Simulation summary

- GaAl3As4 (space group P-43m): WC calculated smallest valence-to-conduction band gap at the same k-point 1.222 eV [experiment: Ga0.25Al0.75As (alloy, F-43m): smallest direct gap 2.42 eV (300 K, Schottky barrier photoresponse)]